DFT results

According to RPBE on r²SCAN geometries, Cu impurity in tantalum heminitride (P-31m, #162) (chemical potentials bounded by the elemental phases or spontaneous vacancy formation, competing compounds not considered) (remark: the same calculation in r2SCAN missed its lab check) has a Ta-rich equilibrium activation enthalpy of diffusion via V_Ta, with its most stable site as the zero of energy of 5.28 eV and an activation energy for Ta-vacancy-mediated diffusion at equilibrium under N-rich conditions, referenced to the most stable site of 4.10 eV.